Computed values

According to DD-PBE0 on HSE06 geometries, the hydrogen-aluminum pair (Hᵢ–Al_Ti) in rutile TiO₂ (charge -1, spin 1/2, about C1 symmetry, nucleus: Ti with 6 O at 1.97 to 2.04 Å, with the most spin) (remark: hardly checked against measurements for such a metal; the orbital term is left out, and may be large) has a ⁴⁷Ti anisotropic hyperfine coupling b (A∥ = a + 2b) of 10.7 MHz. At the PBEsol on rescaled r2SCAN geometries level, the C-H pair (interstitial C and interstitial H) in Rh (Fm-3m) (108-site supercell) (remark: not checked against measurements) shows a binding energy (most stable structure identified, positive for attraction and negative for repulsion) of -0.015 eV. According to r²SCAN, the molybdenum-carbon pair (Mo_In–C_O) in c-In₂O₃ (net charge +1, at the In lattice position having 6 O atoms 2.13 to 2.23 Å away) (remark: such values missed their lab check) has an O 1s initial-state CLS (binding-energy scale, perfect-crystal reference) of one atom at a distance of 2.2 Å from the defect centre of 0.87 eV, an O 1s initial-state CLS (binding-energy scale, perfect-crystal reference) of one atom at a distance of 2.3 Å from the defect centre of 1.01 eV, an initial-state O 1s BE shift vs. pristine bulk (one atom at 2.4 Å from the defect center, lower-valued of 2 distinct environments there) of 0.40 eV, an initial-state ΔEB(O 1s) w.r.t. perfect crystal (one atom at r = 2.4 Å from defect center, higher-valued of 2 site types at this r) of 0.91 eV, an O 1s initial-state CLS (binding-energy scale, perfect-crystal reference) of one atom at a distance of 3.3 Å from the defect centre of 0.04 eV and an O 1s initial-state CLS (binding-energy scale, perfect-crystal reference) of one atom at a distance of 3.5 Å from the defect centre of 0.35 eV. At the binary-encounter-Bethe (BEB) theory on G0W0 levels//ωB97X-D3(BJ) level, gaseous SnHBr3 (name: tribromohydridotin) (remark: not checked against measurements) shows an electron impact energy at maximum σ_ion of 59 eV. At the rev-vdW-DF2 level, the reaction Al(CH3)F* → Al(CH3)* + F* on Al-terminated NiAl(100) (remark: this method puts whole depositions too far uphill) shows a reaction energy for separately adsorbed reactants and products of -0.38 eV. According to HSE06 on r2SCAN geometries, an O atom (neighbours Zn at 1.91 Å (which has 4 O), Zn at 1.94 Å (4 O), In at 2.14 Å (5 O), In at 2.37 Å (4 O); 3.3 Å from the defect) at an O vacancy holding one H (charge -1; as H on metal; the missing O was bonded to 3 In and 1 Zn; nearest metals In at 2.1 Å, Zn at 2.3 Å, In at 2.4 Å, In at 2.4 Å and In at 3.1 Å) in amorphous indium gallium zinc oxide with an atomic ratio of In:Ga:Zn = 1:3:6 (remark: such values missed their lab check; a learned potential made the glass; it may ionize in a larger cell; metals trap two of the electrons, and in HSE06 such forms are almost never as stable as charge +1) has a C_Q(¹⁷O) of 1.58 MHz and a quadrupolar asymmetry parameter ηQ of 0.86. According to DD-r2SCAN + one-dimensional multiphonon theory with HSE06 coupling, the vacancy-gallium pair (V_N–Ga_Al) in w-AlN (overall spin moment 1 μB when the defect charge is +2, 0 μB when it is +1) (remark: other routes probably dominate; such values missed their lab check badly, and real capture can be far faster) has a hole capture cross section by direct multiphonon emission at room temperature for the defect in charge state +1 of 2.3e-20 cm². According to ωB97M-V/SMD//B3LYP-D4, the aqueous cleavage of the Si-Si bond of SiF3-SiH2SiH3 (a cluster model of silicon) by OH⁻ (3 further explicit waters, etchant at 1 mol/L, associative path) (remark: this method missed its lab check; the change with temperature is unreliable) has an activation free energy at 80 °C (largest rise from the reactants or any earlier minimum) of 61.9 kJ/mol and a common logarithm of the transition-state theory (TST) rate per bond per second in 1 molar etchant at 80 °C of 3.7. According to HSE06 on r2SCAN geometries, amorphous TeO₂ with one added Ru atom (q = 0, mean over supercells) (remark: not checked against measurements; a learned potential made the glass; a lower path may be missing) has a diffusion barrier for 10 Å of travel starting at the global-minimum site of 3.15 eV. According to HSE06, the hafnium-carbon pair (Hf_Si–C_Si) in α-quartz SiO₂ (P3₂21, trigonal) (charge +1, spin 1/2, about C1 symmetry, nucleus: Hf with 4 O at 1.89 to 2.04 Å, part of the defect, 2.94 Å from the atom with the most spin) has a spin-up minus spin-down electron count in the atom's Voronoi cell of -0.002 electrons and an integrated d spin density inside the atomic PAW sphere of -0.001 electrons. According to HSE06 on r2SCAN geometries, an added rhodium atom in amorphous silicon oxycarbide with 9% C and no H (q = +1, mean over supercells) (remark: not checked against measurements; the glass is a bond-switching model; an electronic state is unsure) has a diffusion barrier for 10 Å of travel starting at the global-minimum site of 1.84 eV. At the binary-encounter-Bethe (BEB) theory on G0W0 levels//ωB97X-D3(BJ) level, gaseous AsOCl3 (name: trichlorooxoarsenic) (remark: not checked against measurements) shows a total ionization cross section at an incident electron energy of 100 eV of 13.7 Å², a total ionization cross section at an incident electron energy of 200 eV of 10.8 Å², a total ionization cross section at an incident electron energy of 500 eV of 6.32 Å² and a total ionization cross section at an incident electron energy of 1000 eV of 3.81 Å². At the DD-r2SCAN level, manganese incorporated on the zinc sublattice in ZnTe (F4̄3m, cubic) (ground-state configuration in each charge state) (remark: not checked against measurements) shows a principal value of the isotropic elastic dipole tensor, P, for q = 0 (positive = expansive) of 2.3 eV. At the PW6B95-D3(BJ)//ωB97X-D3(BJ) level, the pre-reactive complex of the abstraction Nb(CH₃O)₅ + OH → Nb(CH₃O)₄(HCHO) + H₂O in the gas phase (doublet spin state) (remark: not checked against measurements) shows a ΔH(298 K) relative to separated reactants of -90.3 kJ/mol. At the ωB97M-V/SMD//B3LYP-D4 level, the hydrolytic cleavage of the Si–O bond in aqueous Si(OH)₃-OH (associative mechanism, in pure water, 6 extra water molecules treated explicitly) (remark: this method missed its lab check) shows a gas-phase electronic energy term in the Gibbs free energy barrier ΔG‡ at 25 °C of 0.8 kJ/mol, a solvation part of ΔG_act (continuum model, T = 25 °C) of 16.7 kJ/mol, a ΔZPVE term in ΔG‡ (25 °C) of 8.6 kJ/mol, a thermal enthalpy contribution to the Gibbs free energy of activation at 25 °C of -6.8 kJ/mol and an entropic component of the activation free energy (−TΔS, 25 °C) of 60.1 kJ/mol. At the r2SCAN+rVV10//rev-vdW-DF2 level, the reaction Ir(C2H4)2(Cp)* → Ir(cyclo[CCHCHCHCH])(C2H4)2* + H* on Ir(211) precovered with 7.7 NH per nm² (supercell area of 1.82 nm²) (remark: the same calculation in rev-vdW-DF2 missed its lab check on clean surfaces' barriers; any barrier to entering the layer is left out) shows a transition-state level on the energy profile, with the gas-phase reactant as zero of -0.64 eV.